Task: estimate the G0W0@ωB97X-D3(BJ)//ωB97X-D3(BJ) result for gaseous GeHMe (name: hydrido(methyl)germanium) (remark: not checked against measurements).
Answer: binding energy of the occupied level numbered 5 from the HOMO, degenerate sets counted once 22.4 eV